Relaxed structures from a DFT study of Cd on Al's site in InAlP2 (P-4m2)

They can include metastable forms and reference structures, such as a clean host or a free molecule. Learned potentials proposed many of the starting structures, and made any amorphous part.

A periodic cell (Al11CdIn12P24, charge -1), relaxed in r2SCAN:
48
Lattice="-4.0164 -8.0328 -5.6938 4.0164 -8.0328 5.6938 -8.0328 4.0164 5.6938" pbc="T T T"
Al -6.062 -6.031 -2.879
Al -2.001 -10.057 -2.822
P -2.028 -12.067 -1.575
P -6.012 -4.035 -1.573
P -2.001 -8.162 -1.464
P -6.019 -8.024 -1.546
P -2.003 -3.888 -1.472
In -4.016 -12.05 0.004
In -0.031 -12.055 -0.014
In -4.008 -8.051 0.019
In 0.005 -8.06 0.015
In -8.028 -8.023 0.003
In -8.003 -4.017 -0.011
In -4.012 -3.985 0.009
In -0.002 -3.98 0.015
P -0.141 -14.059 1.468
P -4.014 -6.016 1.548
P 0.002 -6.018 1.531
P -7.886 -2.009 1.471
P -4.037 -10.055 1.577
P 0.003 -10.062 1.559
P -8.028 -6.022 1.56
P -3.982 -1.988 1.573
P 0.024 -1.985 1.568
Al -2.007 -10.053 2.843
Al -1.996 -6.017 2.826
Al 1.995 -6.025 2.834
Cd -10.041 -2.011 2.839
Al -5.987 -1.997 2.838
Al -6.038 -10.052 2.868
Al 1.993 -10.025 2.867
Al -6.017 -6.024 2.85
Al -1.977 -1.995 2.853
P -6.029 -8.034 4.146
P -1.997 -8.024 4.108
P 1.988 -8.016 4.116
P -6.019 -4.011 4.14
P -2.004 -4.014 4.135
P -6.036 -12.057 4.158
P -6.027 0.006 4.15
In -3.991 -8.038 5.68
In -0.004 -8.033 5.689
In 3.981 -8.029 5.683
In -4.013 -4.019 5.693
P -4.038 -6.025 7.243
P -0.052 -6.026 7.245
P -4.019 -2.006 7.246
Al -2.041 -6.023 8.547

A periodic cell (Al11CdIn12P24, charge +1), relaxed in r2SCAN:
48
Lattice="-4.0164 -8.0328 -5.6938 4.0164 -8.0328 5.6938 -8.0328 4.0164 5.6938" pbc="T T T"
Al -6.082 -6.031 -2.881
P -2.029 -12.049 -1.575
P -6.032 -8.024 -1.561
P -6.016 -4.028 -1.594
P -2.018 -8.159 -1.425
P -2.009 -3.874 -1.437
In -8.032 -8.013 -0.004
In -4.055 -8.036 0.019
In -8.01 -3.995 -0.035
In -4.05 -3.993 0.008
P -0.131 -14.054 1.485
P -8.014 -6 1.549
P 0.006 -6.002 1.537
P -7.89 -1.997 1.496
P -4.038 -10.057 1.562
P -0.005 -10.062 1.55
P -4.019 -6.011 1.55
P -3.982 -1.98 1.557
P 0.016 -1.953 1.565
Al -2.021 -10.04 2.835
Al -10.018 -6.014 2.816
Al -2.002 -6.012 2.827
Cd -10.036 -1.987 2.81
Al -5.976 -1.976 2.846
Al -1.99 -1.997 2.846
Al -6.04 -10.037 2.856
Al -6.018 -6.009 2.851
P -6.03 -12.03 4.147
P -6.018 -8.024 4.14
P -1.994 -8.022 4.094
P 1.981 -8.011 4.112
P -6.009 -3.999 4.136
P -2.006 -4.008 4.119
P -6.02 0.025 4.146
In -8.048 -8.028 5.633
In -3.986 -8.018 5.658
In -0.016 -8.029 5.676
In -8 -4.007 5.683
In -4.005 -4.008 5.68
In -0.013 -4.015 5.678
In -8.009 0.049 5.697
P -4.019 -6.016 7.243
P -0.051 -6.019 7.226
P -4.011 -1.994 7.238
Al -6.021 -6.009 8.511
Al -6.022 -2.001 8.495
Al -2.028 -6.006 8.551
In -4.048 -4.008 11.327

A periodic cell (Al11CdIn12P24, atomic moments summing to 0.5 μB), relaxed in r2SCAN:
48
Lattice="-4.0164 -8.0328 -5.6938 4.0164 -8.0328 5.6938 -8.0328 4.0164 5.6938" pbc="T T T"
Al -6.075 -6.028 -2.869
P -2.03 -12.054 -1.565
P -6.014 -4.03 -1.574
P -6.027 -8.021 -1.545
P -2.012 -8.161 -1.431
P -2.009 -3.881 -1.441
In -8.031 -8.015 0.009
In -4.039 -8.039 0.034
In -8.006 -4.006 -0.015
In -4.035 -3.987 0.023
P -0.135 -14.058 1.487
P 0.004 -6.007 1.545
P -7.889 -2.003 1.486
P -4.038 -10.054 1.577
P -0.002 -10.063 1.564
P -8.022 -6.008 1.561
P -4.017 -6.01 1.56
P -3.982 -1.981 1.574
P 0.016 -1.967 1.573
Al -2.017 -10.046 2.849
Al 2.004 -10.023 2.849
Al -10.027 -6.027 2.846
Al -2.001 -6.014 2.839
Cd -10.037 -1.997 2.825
Al -5.983 -1.985 2.846
Al -6.039 -10.041 2.869
Al -6.02 -6.014 2.858
Al -1.987 -1.994 2.861
P -1.996 -8.023 4.109
P 1.983 -8.013 4.124
P -6.014 -4.002 4.145
P -2.005 -4.01 4.137
P -6.031 -12.042 4.157
P -6.021 -8.027 4.15
P -6.022 0.016 4.153
In -8.053 -8.033 5.661
In -3.987 -8.026 5.679
In -0.012 -8.03 5.693
In 3.985 -8.027 5.662
In -8.01 -4.021 5.704
In -4.01 -4.009 5.697
In -0.008 -4.016 5.7
In -8.018 0.042 5.71
P -4.031 -6.018 7.249
P -0.052 -6.022 7.245
P -4.016 -1.997 7.25
Al -6.028 -2.002 8.521
Al -2.037 -6.014 8.555

A periodic cell (Al23CdIn24P48, charge -1), relaxed in r2SCAN:
96
Lattice="0 8.0328 11.3876 8.0328 -12.0491 0 8.0328 12.0491 0" pbc="T T T"
In 4.017 -4.013 0
In 8.029 -4.017 0.004
In 12.052 -4.019 0.005
In 4.04 -0.002 0
In 8.03 0.006 0.001
In 12.05 0.006 0.002
In 16.039 -0.003 0.001
In 8.029 8.035 0.002
P 7.896 -10.039 1.473
P 4.151 2.009 1.472
P 8.062 2.012 1.544
P 12.015 2.012 1.546
P 8.03 6.017 1.544
P 12.048 6.018 1.542
P 8.031 -6.018 1.551
P 4.01 -2.016 1.556
P 8.031 -2.002 1.552
P 12.045 -2.004 1.552
P 4.01 6.029 1.553
P 8.034 10.031 1.557
Al 6.022 -6.03 2.847
Cd 2.007 2.008 2.841
Al 6.053 2.009 2.824
Al 10.037 2.005 2.845
Al 14.023 2.009 2.823
Al 6.019 6.021 2.845
Al 10.038 5.993 2.84
Al 6.024 10.044 2.85
Al 10.035 -5.974 2.87
Al 6.018 -2.005 2.85
Al 10.037 -1.978 2.852
Al 10.037 9.993 2.876
P 6.023 -4.019 4.143
P 6.024 0.003 4.143
P 14.058 0.003 4.142
P 6.022 4.014 4.14
P 10.039 3.999 4.142
P 14.056 4.013 4.142
P 6.023 8.031 4.143
P 10.039 7.976 4.144
P 10.04 -3.964 4.152
P 10.04 0.015 4.155
P 2.007 4.163 4.205
P 10.04 11.908 4.213
In 8.041 -7.994 5.695
In 8.031 -4.014 5.702
In 4.009 -0.025 5.702
In 8.023 -0.003 5.698
In 12.058 -0.002 5.697
In 8.028 4.013 5.685
In 12.05 4.014 5.686
In 4.005 4.054 5.696
In 4.015 8.035 5.703
In 8.033 8.028 5.696
In 12.045 8.028 5.696
In 8.038 12.024 5.703
P 4.008 2.017 7.219
P 8.03 2.01 7.245
P 12.048 2.011 7.244
P 8.034 6.012 7.241
P 12.04 6.014 7.242
P 8.035 14.07 7.219
P 8.02 -6.007 7.272
P 8.032 -2.007 7.254
P 4.023 6.042 7.272
P 4.011 10.043 7.254
P 8.02 10.021 7.262
P 12.055 10.021 7.262
Al 6.021 -2.018 8.548
Al 6.004 2.014 8.519
Al 10.038 2.002 8.545
Al 6.033 6.026 8.543
Al 10.036 6.019 8.541
Al 14.04 6.027 8.543
Al 6.02 10.032 8.548
Al 10.036 10.035 8.542
Al 6.037 14.065 8.52
Al 10.037 14.062 8.524
Al 10.037 -2.006 8.558
Al 2.004 6.038 8.557
P 6.011 0.013 9.804
P 10.04 0.004 9.849
P 2.006 4.014 9.836
P 6.026 4.014 9.829
P 10.041 4.013 9.839
P 14.055 4.015 9.83
P 6.038 8.02 9.827
P 10.041 8.026 9.838
P 14.041 8.019 9.828
P 6.034 12.063 9.804
P 10.039 12.054 9.826
P 2.006 8.037 9.857
In 8.002 0.001 11.378
In 8.025 12.046 11.375
In 12.052 12.046 11.375
In 4.043 12.051 11.38

A periodic cell (Al23CdIn24P48, atomic moments summing to 0.6 μB), relaxed in r2SCAN:
96
Lattice="0 8.0328 11.3876 8.0328 -12.0491 0 8.0328 12.0491 0" pbc="T T T"
P 7.903 -10.041 1.475
P 8.037 -6.026 1.547
P 8.035 -2.003 1.55
P 12.049 -2.007 1.549
P 4.151 2.01 1.476
P 8.065 2.013 1.542
P 12.021 2.012 1.542
P 4.016 6.025 1.548
P 8.034 6.019 1.54
P 12.053 6.019 1.54
P 4.016 -2.011 1.55
P 8.036 10.038 1.551
Al 6.027 -6.029 2.841
Al 6.023 -2.003 2.846
Al 10.041 -1.984 2.845
Cd 2.009 2.013 2.827
Al 6.059 2.012 2.823
Al 10.041 2.006 2.839
Al 14.024 2.008 2.821
Al 6.025 6.022 2.84
Al 10.042 6.001 2.831
Al 6.027 10.045 2.844
Al 10.042 -5.985 2.855
Al 10.042 10.007 2.857
P 6.028 -4.018 4.136
P 10.045 -3.977 4.147
P 6.029 0.004 4.139
P 14.061 0.003 4.139
P 6.029 4.017 4.138
P 10.044 4.005 4.136
P 14.061 4.014 4.137
P 6.029 8.032 4.138
P 10.043 7.99 4.137
P 10.044 0.011 4.15
P 2.013 4.156 4.216
P 10.042 11.915 4.221
In 8.04 -7.998 5.69
In 8.034 -4.017 5.69
In 4.018 -0.019 5.696
In 8.028 -0.002 5.691
In 12.06 -0.002 5.689
In 8.035 4.014 5.679
In 12.053 4.013 5.677
In 4.017 4.053 5.694
In 4.022 8.034 5.691
In 8.038 8.03 5.686
In 12.05 8.03 5.683
In 8.036 12.03 5.698
P 8.036 -2.01 7.247
P 4.014 2.017 7.224
P 8.034 2.01 7.242
P 12.051 2.011 7.24
P 8.04 6.014 7.238
P 12.046 6.014 7.234
P 4.017 10.042 7.248
P 8.04 14.071 7.224
P 8.024 -6.005 7.269
P 4.03 6.045 7.271
P 8.026 10.021 7.258
P 12.058 10.02 7.255
Al 6.026 -2.015 8.539
Al 10.041 -2.008 8.544
Al 6.014 2.018 8.52
Al 10.042 2.006 8.537
Al 6.04 6.028 8.541
Al 10.042 6.022 8.533
Al 14.042 6.025 8.536
Al 6.024 10.034 8.542
Al 10.042 10.037 8.537
Al 6.037 14.066 8.517
Al 10.043 14.064 8.526
Al 2.009 6.036 8.551
P 6.016 0.011 9.803
P 10.044 0.002 9.841
P 2.01 4.018 9.835
P 6.032 4.016 9.829
P 10.044 4.014 9.835
P 14.058 4.015 9.826
P 6.044 8.025 9.824
P 10.045 8.026 9.834
P 14.043 8.02 9.821
P 6.039 12.063 9.802
P 10.044 12.053 9.822
P 2.009 8.041 9.851
In 8.009 -0.001 11.365
In 4.022 4.02 11.381
In 8.034 4.016 11.385
In 12.055 4.015 11.383
In 4.042 8.033 11.375
In 8.035 8.04 11.383
In 12.052 8.038 11.383
In 16.04 8.032 11.372
In 8.031 12.046 11.368
In 12.056 12.047 11.369
In 4.045 12.05 11.366
In 8.031 16.069 11.38

A periodic cell (Al11CdIn12P24, charge +1), relaxed in HSE06:
48
Lattice="-4.0164 -8.0328 -5.6938 4.0164 -8.0328 5.6938 -8.0328 4.0164 5.6938" pbc="T T T"
Al -6.087 -6.03 -2.885
P -2.035 -12.045 -1.568
P -6.03 -8.021 -1.559
P -6.006 -4.03 -1.593
P -2.021 -8.165 -1.417
P -2.014 -3.875 -1.431
In -8.033 -8.013 -0.006
In -4.06 -8.036 0.024
In -8 -3.988 -0.036
In -4.052 -3.992 0.015
P -0.125 -14.059 1.493
P -8.013 -5.996 1.533
P -4.02 -6.013 1.546
P 0.01 -6.001 1.533
P -7.893 -1.997 1.496
P -4.039 -10.055 1.561
P -0.005 -10.077 1.552
P -3.981 -1.978 1.553
P 0.014 -1.945 1.564
Al -2.023 -10.038 2.84
Al -10.014 -6.015 2.809
Al -6.022 -6.007 2.848
Al -2.002 -6.008 2.826
Cd -10.031 -1.988 2.807
Al -5.976 -1.974 2.842
Al -6.041 -10.038 2.859
Al -1.993 -1.999 2.851
P -6.015 -8.021 4.141
P -1.995 -8.015 4.096
P 1.976 -8.011 4.119
P -6.013 -3.997 4.137
P -2.004 -4.009 4.129
P -6.023 0.026 4.148
P -6.022 -12.032 4.153
In -8.044 -8.035 5.628
In -3.985 -8.026 5.658
In -0.021 -8.029 5.678
In -7.998 -4.011 5.684
In -4.008 -4.006 5.681
In -0.015 -4.012 5.686
In -8.009 0.051 5.696
P -4.02 -6.021 7.228
P -0.059 -6.02 7.22
P -4.008 -1.993 7.23
Al -6.015 -6.01 8.51
Al -2.034 -6.006 8.548
Al -6.016 -1.999 8.496
In -4.044 -4.006 11.321

A periodic cell (Al11CdIn12P24, net moment 1 μB), relaxed in HSE06:
48
Lattice="-4.0164 -8.0328 -5.6938 4.0164 -8.0328 5.6938 -8.0328 4.0164 5.6938" pbc="T T T"
Al -6.078 -6.031 -2.874
P -2.033 -12.05 -1.557
P -6.005 -4.034 -1.575
P -6.024 -8.021 -1.541
P -2.011 -8.164 -1.426
P -2.013 -3.887 -1.44
In -8.033 -8.017 0.006
In -4.042 -8.04 0.037
In -7.998 -4 -0.019
In -4.034 -3.983 0.027
In 0.009 -3.969 0.018
P -0.13 -14.063 1.49
P -8.019 -6.004 1.546
P 0.007 -6.006 1.538
P -7.891 -2.006 1.486
P -4.037 -10.054 1.575
P -0.002 -10.073 1.566
P -4.019 -6.011 1.552
P -3.983 -1.98 1.574
P 0.02 -1.959 1.57
Al -10.021 -6.028 2.84
Al -2.002 -6.01 2.836
Cd -10.033 -1.991 2.822
Al -5.984 -1.984 2.846
Al -6.04 -10.044 2.871
Al -2.019 -10.043 2.857
Al 2.008 -10.024 2.853
Al -6.021 -6.015 2.857
Al -1.986 -1.995 2.86
P -1.994 -8.015 4.116
P 1.977 -8.008 4.124
P -6.018 -4.002 4.148
P -2.007 -4.009 4.143
P -6.028 -12.043 4.166
P -6.019 -8.027 4.154
P -6.03 0.017 4.16
In -8.05 -8.037 5.658
In -3.987 -8.032 5.68
In -0.011 -8.03 5.696
In 3.981 -8.026 5.657
In -8.007 -4.024 5.707
In -4.013 -4.013 5.697
In -0.012 -4.014 5.703
P -4.032 -6.025 7.238
P -0.059 -6.021 7.24
P -4.013 -1.998 7.24
Al -6.024 -1.999 8.52
Al -2.042 -6.013 8.556

A periodic cell (Al11CdIn12P24, charge -1), relaxed in HSE06:
48
Lattice="-4.0164 -8.0328 -5.6938 4.0164 -8.0328 5.6938 -8.0328 4.0164 5.6938" pbc="T T T"
Al -6.061 -6.035 -2.888
Al -1.996 -10.055 -2.817
P -2.031 -12.069 -1.574
P -6.005 -4.042 -1.575
P -2 -8.155 -1.463
P -6.018 -8.022 -1.542
P -2.006 -3.893 -1.467
In -4.015 -12.051 0.005
In -0.035 -12.056 -0.016
In -4.007 -8.056 0.019
In 0.002 -8.066 0.018
In -8.028 -8.023 0.002
In -7.996 -4.012 -0.015
In -4.014 -3.983 0.011
In -0.004 -3.973 0.017
P -0.132 -14.059 1.465
P -4.016 -6.019 1.54
P 0.002 -6.017 1.52
P -7.894 -2.008 1.472
P -4.039 -10.059 1.576
P 0.007 -10.07 1.56
P -8.027 -6.017 1.551
P -3.979 -1.985 1.571
P 0.031 -1.978 1.567
Al -2.007 -10.054 2.845
Al -1.996 -6.014 2.823
Al 1.996 -6.025 2.83
Cd -10.042 -2.009 2.841
Al -5.988 -1.997 2.833
Al -6.039 -10.051 2.873
Al 1.995 -10.026 2.874
Al -6.018 -6.024 2.85
Al -1.974 -1.995 2.854
P -1.995 -8.019 4.109
P 1.984 -8.013 4.118
P -6.026 -4.01 4.145
P -2.004 -4.014 4.142
P -6.034 -12.056 4.168
P -6.027 -8.032 4.156
P -6.029 0.003 4.156
In -3.986 -8.039 5.679
In -0.005 -8.032 5.69
In 3.977 -8.029 5.681
In -4.017 -4.022 5.692
P -4.04 -6.029 7.237
P -0.06 -6.026 7.242
P -4.016 -2.009 7.237
Al -2.047 -6.023 8.552

A periodic cell (Al11CdIn12P24, charge +1), relaxed in DD-RSH-CAM:
48
Lattice="-4.0164 -8.0328 -5.6938 4.0164 -8.0328 5.6938 -8.0328 4.0164 5.6938" pbc="T T T"
Al -6.093 -6.032 -2.887
P -2.037 -12.048 -1.576
P -6.03 -8.021 -1.565
P -6.005 -4.032 -1.602
P -2.02 -8.18 -1.416
P -2.015 -3.861 -1.43
In -8.033 -8.014 -0.007
In -4.062 -8.038 0.025
In -7.997 -3.989 -0.039
In -4.055 -3.991 0.016
P -0.136 -14.058 1.494
P -8.012 -5.995 1.538
P 0.01 -6.001 1.538
P -7.882 -1.998 1.498
P -4.04 -10.057 1.57
P -0.005 -10.079 1.558
P -4.021 -6.013 1.553
P -3.976 -1.977 1.56
P 0.015 -1.944 1.57
Al -2.023 -10.038 2.84
Al -10.013 -6.02 2.809
Al -6.022 -6.006 2.849
Al -2.001 -6.007 2.825
Cd -10.032 -1.989 2.814
Al -5.969 -1.974 2.844
Al -6.042 -10.038 2.862
Al -1.99 -1.999 2.852
P -6.023 -12.032 4.148
P -6.015 -8.02 4.136
P -1.993 -8.015 4.088
P 1.975 -8.007 4.112
P -6.012 -3.996 4.131
P -2.004 -4.009 4.123
P -6.023 0.026 4.142
In -8.047 -8.034 5.625
In -3.982 -8.025 5.655
In -0.021 -8.03 5.676
In -7.995 -4.013 5.686
In -4.007 -4.006 5.68
In -0.014 -4.012 5.684
In -8.007 0.053 5.698
P -4.021 -6.021 7.233
P -0.065 -6.021 7.224
P -4.007 -1.993 7.236
Al -6.016 -6.004 8.511
Al -6.016 -1.999 8.494
Al -2.037 -6.005 8.551
In -4.047 -4.007 11.32

A periodic cell (Al11CdIn12P24, net moment 1 μB), relaxed in DD-RSH-CAM:
48
Lattice="-4.0164 -8.0328 -5.6938 4.0164 -8.0328 5.6938 -8.0328 4.0164 5.6938" pbc="T T T"
Al -6.085 -6.032 -2.876
P -2.035 -12.053 -1.565
P -6.004 -4.036 -1.583
P -6.025 -8.02 -1.546
P -2.011 -8.177 -1.424
P -2.014 -3.874 -1.439
In -8.033 -8.017 0.005
In -4.044 -8.042 0.039
In -7.996 -4.002 -0.021
In -4.037 -3.981 0.028
In 0.011 -3.967 0.019
P -0.141 -14.061 1.491
P 0.006 -6.006 1.543
P -7.88 -2.006 1.487
P -4.039 -10.056 1.583
P -0.002 -10.075 1.573
P -8.019 -6.004 1.551
P -4.02 -6.011 1.558
P -3.979 -1.979 1.58
P 0.021 -1.958 1.577
Al -10.02 -6.033 2.841
Al -2.002 -6.009 2.835
Cd -10.033 -1.992 2.826
Al -5.979 -1.983 2.847
Al -6.041 -10.044 2.873
Al -2.018 -10.043 2.857
Al 2.008 -10.019 2.854
Al -6.022 -6.014 2.858
Al -1.983 -1.995 2.862
P -6.018 -8.026 4.149
P -1.993 -8.014 4.108
P 1.976 -8.005 4.118
P -6.016 -4.002 4.142
P -2.006 -4.009 4.138
P -6.028 -12.043 4.161
P -6.029 0.017 4.154
In -8.052 -8.035 5.655
In -3.984 -8.03 5.678
In -0.012 -8.03 5.696
In 3.979 -8.027 5.655
In -8.004 -4.026 5.708
In -4.012 -4.013 5.697
In -0.011 -4.014 5.703
P -4.033 -6.025 7.243
P -0.065 -6.022 7.244
P -4.012 -1.999 7.245
Al -6.024 -1.999 8.518
Al -2.045 -6.013 8.557

A periodic cell (Al11CdIn12P24, charge -1), relaxed in DD-RSH-CAM:
48
Lattice="-4.0164 -8.0328 -5.6938 4.0164 -8.0328 5.6938 -8.0328 4.0164 5.6938" pbc="T T T"
Al -6.068 -6.035 -2.889
Al -1.995 -10.06 -2.816
P -2.032 -12.072 -1.58
P -6.005 -4.043 -1.583
P -2 -8.166 -1.462
P -6.018 -8.021 -1.547
P -2.006 -3.882 -1.467
In -4.015 -12.051 0.005
In -0.036 -12.053 -0.019
In -4.01 -8.058 0.021
In 0.005 -8.068 0.02
In -8.027 -8.023 0.002
In -7.994 -4.015 -0.017
In -4.017 -3.981 0.013
In -0.001 -3.971 0.018
P -0.144 -14.059 1.464
P -4.016 -6.019 1.545
P 0.001 -6.017 1.524
P -7.882 -2.008 1.471
P -4.04 -10.06 1.584
P 0.007 -10.07 1.566
P -8.027 -6.017 1.557
P -3.975 -1.984 1.578
P 0.033 -1.977 1.574
Al -2.007 -10.054 2.845
Al -1.996 -6.013 2.823
Al 1.996 -6.025 2.828
Cd -10.042 -2.009 2.841
Al -5.982 -1.997 2.834
Al -6.039 -10.052 2.875
Al 1.994 -10.021 2.875
Al -6.018 -6.024 2.851
Al -1.971 -1.995 2.856
P -6.026 -8.031 4.15
P -1.993 -8.019 4.102
P 1.983 -8.01 4.112
P -6.025 -4.009 4.139
P -2.004 -4.014 4.137
P -6.034 -12.056 4.163
P -6.029 0.003 4.151
In -3.984 -8.036 5.676
In -0.005 -8.032 5.689
In 3.976 -8.032 5.679
In -4.016 -4.022 5.691
P -4.042 -6.029 7.243
P -0.065 -6.027 7.247
P -4.016 -2.009 7.242
Al -2.049 -6.023 8.553
